DFT results

When Cs4U3Mo3O20 in P1 is calculated with r2SCAN shifted to the HSE06 gap + spin-orbit coupling, the optical absorption edge at 1 μm⁻¹ (direct transitions only) is 3.79 eV, the computed optical absorption onset relative to E_g is 0.02 eV, the optical absorption edge at 10 μm⁻¹ (direct transitions only) is 4.62 eV, the coefficient of direct absorption for 589 nm light is 0.00 per μm and the ideal solar cell efficiency η (thickness L = 0.5 μm, direct absorption) is 0.3 %.

When rhombohedral SrMn(BO₃)₂ in R3̄, No. 148 is calculated with r2SCAN+U shifted to the HSE06 gap, the optical absorption edge at 1 μm⁻¹ (direct transitions only) is 3.73 eV, the computed optical absorption onset relative to E_g is 0.03 eV, the optical absorption edge at 10 μm⁻¹ (direct transitions only) is 3.74 eV, the coefficient of direct absorption for 589 nm light is 0.00 per μm and the ideal solar cell efficiency η (thickness L = 0.5 μm, direct absorption) is 0.5 %.

When triclinic Co(C₄H₆N₈)(N₃)₂ in P1̄, No. 2 is calculated with r2SCAN+rVV10 shifted to the HSE06 gap, the optical absorption edge at 1 μm⁻¹ (direct transitions only) is 4.10 eV, the computed optical absorption onset relative to E_g is 0.60 eV, the optical absorption edge at 10 μm⁻¹ (direct transitions only) is 4.14 eV, the coefficient of direct absorption for 589 nm light is 0.00 per μm and the ideal solar cell efficiency η (thickness L = 0.5 μm, direct absorption) is 0.3 %.

When K2Mo2O7 in C2/m is calculated with r2SCAN shifted to the HSE06 gap, the optical absorption edge at 1 μm⁻¹ (direct transitions only) is 5.55 eV, the computed optical absorption onset relative to E_g is 0.04 eV, the optical absorption edge at 10 μm⁻¹ (direct transitions only) is 5.57 eV, the coefficient of direct absorption for 589 nm light is 0.00 per μm and the ideal solar cell efficiency η (thickness L = 0.5 μm, direct absorption) is 0.0 %.

When orthorhombic BiOF in Pbcm, No. 57 is calculated with r2SCAN shifted to the HSE06 gap + spin-orbit coupling, the optical absorption edge at 1 μm⁻¹ (direct transitions only) is 4.47 eV, the computed optical absorption onset relative to E_g is 0.52 eV, the optical absorption edge at 10 μm⁻¹ (direct transitions only) is 5.08 eV, the coefficient of direct absorption for 589 nm light is 0.00 per μm and the ideal solar cell efficiency η (thickness L = 0.5 μm, direct absorption) is 0.0 %.

When rhombohedral Nd₃DyS₆ in R3̄, No. 148 is calculated with r2SCAN+rVV10 shifted to the HSE06 gap (remark: 4f levels left out), the optical absorption edge at 1 μm⁻¹ (direct transitions only) is 3.60 eV, the computed optical absorption onset relative to E_g is 0.07 eV, the optical absorption edge at 10 μm⁻¹ (direct transitions only) is 3.84 eV, the coefficient of direct absorption for 589 nm light is 0.00 per μm and the ideal solar cell efficiency η (thickness L = 0.5 μm, direct absorption) is 0.9 %.

When monoclinic Rb₂GeCl₄F₂ in C2/m, No. 12 is calculated with r2SCAN+rVV10 shifted to the HSE06 gap, the optical absorption edge at 1 μm⁻¹ (direct transitions only) is 5.16 eV, the computed optical absorption onset relative to E_g is 0.65 eV, the optical absorption edge at 10 μm⁻¹ (direct transitions only) is 5.73 eV, the coefficient of direct absorption for 589 nm light is 0.00 per μm and the ideal solar cell efficiency η (thickness L = 0.5 μm, direct absorption) is 0.0 %.

We ran r2SCAN+rVV10 shifted to the HSE06 gap on TaOBr2Cl in C2/m and found that its optical absorption edge at 1 μm⁻¹ (direct transitions only) is 3.49 eV, its computed optical absorption onset relative to E_g is 0.04 eV, its optical absorption edge at 10 μm⁻¹ (direct transitions only) is 3.86 eV, its coefficient of direct absorption for 589 nm light is 0.00 per μm and its ideal solar cell efficiency η (thickness L = 0.5 μm, direct absorption) is 1.3 %.

We ran r2SCAN shifted to the HSE06 gap on orthorhombic LiVO₂(TeO₃) in P2₁2₁2₁, No. 19 and found that its optical absorption edge at 1 μm⁻¹ (direct transitions only) is 4.09 eV, its computed optical absorption onset relative to E_g is 0.07 eV, its optical absorption edge at 10 μm⁻¹ (direct transitions only) is 4.20 eV, its coefficient of direct absorption for 589 nm light is 0.00 per μm and its ideal solar cell efficiency η (thickness L = 0.5 μm, direct absorption) is 0.0 %.

We ran r2SCAN+U shifted to the HSE06 gap on orthorhombic NaCoPO₄ in Pnma, No. 62 and found that its optical absorption edge at 1 μm⁻¹ (direct transitions only) is 4.98 eV, its computed optical absorption onset relative to E_g is 0.04 eV, its optical absorption edge at 10 μm⁻¹ (direct transitions only) is 5.93 eV, its coefficient of direct absorption for 589 nm light is 0.00 per μm and its ideal solar cell efficiency η (thickness L = 0.5 μm, direct absorption) is 0.0 %.

We ran r2SCAN+rVV10 shifted to the HSE06 gap on monoclinic BaSn₂O₂(OH)₂ in P2₁/m, No. 11 and found that its optical absorption edge at 1 μm⁻¹ (direct transitions only) is 2.98 eV, its computed optical absorption onset relative to E_g is 0.33 eV, its optical absorption edge at 10 μm⁻¹ (direct transitions only) is 3.52 eV, its coefficient of direct absorption for 589 nm light is 0.00 per μm and its ideal solar cell efficiency η (thickness L = 0.5 μm, direct absorption) is 4.2 %.

When monoclinic C₅H₁₃ClN₂O₂ in P2₁, No. 4 is calculated with r2SCAN+rVV10 shifted to the HSE06 gap, the optical absorption edge at 1 μm⁻¹ (direct transitions only) is 6.72 eV, the computed optical absorption onset relative to E_g is 0.05 eV, the optical absorption edge at 10 μm⁻¹ (direct transitions only) is 7.51 eV, the coefficient of direct absorption for 589 nm light is 0.00 per μm and the ideal solar cell efficiency η (thickness L = 0.5 μm, direct absorption) is 0.0 %.

When Rb2Ce(BO3)2 in R-3m is calculated with r2SCAN shifted to the HSE06 gap, the optical absorption edge at 1 μm⁻¹ (direct transitions only) is 3.34 eV, the computed optical absorption onset relative to E_g is 0.22 eV, the optical absorption edge at 10 μm⁻¹ (direct transitions only) is 3.88 eV, the coefficient of direct absorption for 589 nm light is 0.00 per μm and the ideal solar cell efficiency η (thickness L = 0.5 μm, direct absorption) is 1.9 %.

We ran r2SCAN shifted to the HSE06 gap on KLiAgPS4 in I-4 and found that its optical absorption edge at 1 μm⁻¹ (direct transitions only) is 3.83 eV, its computed optical absorption onset relative to E_g is 0.85 eV, its optical absorption edge at 10 μm⁻¹ (direct transitions only) is 4.47 eV, its coefficient of direct absorption for 589 nm light is 0.00 per μm and its ideal solar cell efficiency η (thickness L = 0.5 μm, direct absorption) is 0.5 %.

When monoclinic NaSr₂SbBr₈ in P2/m, No. 10 is calculated with r2SCAN+rVV10 shifted to the HSE06 gap, the optical absorption edge at 1 μm⁻¹ (direct transitions only) is 3.33 eV, the computed optical absorption onset relative to E_g is 0.01 eV, the optical absorption edge at 10 μm⁻¹ (direct transitions only) is 3.64 eV, the coefficient of direct absorption for 589 nm light is 0.00 per μm and the ideal solar cell efficiency η (thickness L = 0.5 μm, direct absorption) is 2.1 %.

When rhombohedral LiGd₂FeO₆ in R3̄, No. 148 is calculated with r2SCAN+U shifted to the HSE06 gap, the optical absorption edge at 1 μm⁻¹ (direct transitions only) is 2.84 eV, the computed optical absorption onset relative to E_g is 0.18 eV, the optical absorption edge at 10 μm⁻¹ (direct transitions only) is 2.97 eV, the coefficient of direct absorption for 589 nm light is 0.00 per μm and the ideal solar cell efficiency η (thickness L = 0.5 μm, direct absorption) is 6.1 %.

When rhombohedral RbTl₂YCl₆ in R3, No. 146 is calculated with r2SCAN+rVV10 shifted to the HSE06 gap, the optical absorption edge at 1 μm⁻¹ (direct transitions only) is 5.43 eV, the computed optical absorption onset relative to E_g is 0.15 eV, the optical absorption edge at 10 μm⁻¹ (direct transitions only) is 5.47 eV, the coefficient of direct absorption for 589 nm light is 0.00 per μm and the ideal solar cell efficiency η (thickness L = 0.5 μm, direct absorption) is 0.0 %.

We ran r2SCAN shifted to the HSE06 gap + spin-orbit coupling on Sc2PaIO8 in Cmmm and found that its optical absorption edge at 1 μm⁻¹ (direct transitions only) is 3.61 eV, its computed optical absorption onset relative to E_g is 0.62 eV, its optical absorption edge at 10 μm⁻¹ (direct transitions only) is 3.74 eV, its coefficient of direct absorption for 589 nm light is 0.00 per μm and its ideal solar cell efficiency η (thickness L = 0.5 μm, direct absorption) is 0.7 %.

When NaYSnCl6 in P-31c is calculated with r2SCAN+rVV10 shifted to the HSE06 gap, the optical absorption edge at 1 μm⁻¹ (direct transitions only) is 4.41 eV, the computed optical absorption onset relative to E_g is 0.29 eV, the optical absorption edge at 10 μm⁻¹ (direct transitions only) is 4.57 eV, the coefficient of direct absorption for 589 nm light is 0.00 per μm and the ideal solar cell efficiency η (thickness L = 0.5 μm, direct absorption) is 0.0 %.

We ran r2SCAN shifted to the HSE06 gap on triclinic Nd₂Mo₄O₁₅ in P1̄, No. 2 (remark: 4f levels left out) and found that its optical absorption edge at 1 μm⁻¹ (direct transitions only) is 4.59 eV, its computed optical absorption onset relative to E_g is 0.08 eV, its optical absorption edge at 10 μm⁻¹ (direct transitions only) is 5.09 eV, its coefficient of direct absorption for 589 nm light is 0.00 per μm and its ideal solar cell efficiency η (thickness L = 0.5 μm, direct absorption) is 0.0 %.

When monoclinic FeNF₂ in C2/m, No. 12 is calculated with r2SCAN+U+rVV10 shifted to the HSE06 gap, the optical absorption edge at 1 μm⁻¹ (direct transitions only) is 4.85 eV, the computed optical absorption onset relative to E_g is 0.82 eV, the optical absorption edge at 10 μm⁻¹ (direct transitions only) is 8.29 eV, the coefficient of direct absorption for 589 nm light is 0.00 per μm and the ideal solar cell efficiency η (thickness L = 0.5 μm, direct absorption) is 0.0 %.

We ran r2SCAN+rVV10 shifted to the HSE06 gap on C4H7N5O in P-1 and found that its optical absorption edge at 1 μm⁻¹ (direct transitions only) is 4.20 eV, its computed optical absorption onset relative to E_g is 0.35 eV, its optical absorption edge at 10 μm⁻¹ (direct transitions only) is 4.33 eV, its coefficient of direct absorption for 589 nm light is 0.00 per μm and its ideal solar cell efficiency η (thickness L = 0.5 μm, direct absorption) is 0.0 %.

We ran r2SCAN shifted to the HSE06 gap + spin-orbit coupling on rhombohedral CsTlAl₂Cl₈ in R3̄, No. 148 and found that its optical absorption edge at 1 μm⁻¹ (direct transitions only) is 5.50 eV, its computed optical absorption onset relative to E_g is 0.00 eV, its optical absorption edge at 10 μm⁻¹ (direct transitions only) is 5.58 eV, its coefficient of direct absorption for 589 nm light is 0.00 per μm and its ideal solar cell efficiency η (thickness L = 0.5 μm, direct absorption) is 0.0 %.

We ran r2SCAN+rVV10 shifted to the HSE06 gap on triclinic C₂₄H₃₆N₂O₄S₂ in P1̄, No. 2 and found that its optical absorption edge at 1 μm⁻¹ (direct transitions only) is 4.76 eV, its computed optical absorption onset relative to E_g is 0.00 eV, its optical absorption edge at 10 μm⁻¹ (direct transitions only) is 4.85 eV, its coefficient of direct absorption for 589 nm light is 0.00 per μm and its ideal solar cell efficiency η (thickness L = 0.5 μm, direct absorption) is 0.0 %.

We ran r2SCAN+U+rVV10 shifted to the HSE06 gap on monoclinic FeAl₂I₈ in C2/m, No. 12 and found that its optical absorption edge at 1 μm⁻¹ (direct transitions only) is 3.34 eV, its computed optical absorption onset relative to E_g is 0.06 eV, its optical absorption edge at 10 μm⁻¹ (direct transitions only) is 3.67 eV, its coefficient of direct absorption for 589 nm light is 0.00 per μm and its ideal solar cell efficiency η (thickness L = 0.5 μm, direct absorption) is 2.0 %.

When Ba6Mn5O15 in R32 is calculated with r2SCAN+U shifted to the HSE06 gap, the optical absorption edge at 1 μm⁻¹ (direct transitions only) is 3.14 eV, the computed optical absorption onset relative to E_g is 0.37 eV, the optical absorption edge at 10 μm⁻¹ (direct transitions only) is 3.96 eV, the coefficient of direct absorption for 589 nm light is 0.00 per μm and the ideal solar cell efficiency η (thickness L = 0.5 μm, direct absorption) is 2.7 %.

We ran r2SCAN+rVV10 shifted to the HSE06 gap on triclinic C₆H₁₄ClNO₃Zn in P1̄, No. 2 and found that its optical absorption edge at 1 μm⁻¹ (direct transitions only) is 6.75 eV, its computed optical absorption onset relative to E_g is 0.22 eV, its optical absorption edge at 10 μm⁻¹ (direct transitions only) is 7.46 eV, its coefficient of direct absorption for 589 nm light is 0.00 per μm and its ideal solar cell efficiency η (thickness L = 0.5 μm, direct absorption) is 0.0 %.

We ran r2SCAN+rVV10 shifted to the HSE06 gap on rhombohedral RbSH in R3m, No. 160 and found that its optical absorption edge at 1 μm⁻¹ (direct transitions only) is 4.32 eV, its computed optical absorption onset relative to E_g is 0.02 eV, its optical absorption edge at 10 μm⁻¹ (direct transitions only) is 5.18 eV, its coefficient of direct absorption for 589 nm light is 0.00 per μm and its ideal solar cell efficiency η (thickness L = 0.5 μm, direct absorption) is 0.0 %.

When rhombohedral Rb₃B₆O₁₀Br in R3m, No. 160 is calculated with r2SCAN shifted to the HSE06 gap, the optical absorption edge at 1 μm⁻¹ (direct transitions only) is 6.60 eV, the computed optical absorption onset relative to E_g is 0.04 eV, the optical absorption edge at 10 μm⁻¹ (direct transitions only) is 7.56 eV, the coefficient of direct absorption for 589 nm light is 0.00 per μm and the ideal solar cell efficiency η (thickness L = 0.5 μm, direct absorption) is 0.0 %.

When swedenborgite (NaBe₄SbO₇) is calculated with r2SCAN shifted to the HSE06 gap, the optical absorption edge at 1 μm⁻¹ (direct transitions only) is 6.24 eV, the computed optical absorption onset relative to E_g is 0.53 eV, the optical absorption edge at 10 μm⁻¹ (direct transitions only) is 6.68 eV, the coefficient of direct absorption for 589 nm light is 0.00 per μm and the ideal solar cell efficiency η (thickness L = 0.5 μm, direct absorption) is 0.0 %.

We ran r2SCAN shifted to the HSE06 gap on monoclinic LiSrYS₃ in C2/m, No. 12 and found that its optical absorption edge at 1 μm⁻¹ (direct transitions only) is 3.20 eV, its computed optical absorption onset relative to E_g is 0.60 eV, its optical absorption edge at 10 μm⁻¹ (direct transitions only) is 3.88 eV, its coefficient of direct absorption for 589 nm light is 0.00 per μm and its ideal solar cell efficiency η (thickness L = 0.5 μm, direct absorption) is 2.7 %.

We ran r2SCAN shifted to the HSE06 gap on Pb2CdUO6 in P21/c and found that its optical absorption edge at 1 μm⁻¹ (direct transitions only) is 3.37 eV, its computed optical absorption onset relative to E_g is 0.12 eV, its optical absorption edge at 10 μm⁻¹ (direct transitions only) is 4.37 eV, its coefficient of direct absorption for 589 nm light is 0.00 per μm and its ideal solar cell efficiency η (thickness L = 0.5 μm, direct absorption) is 1.9 %.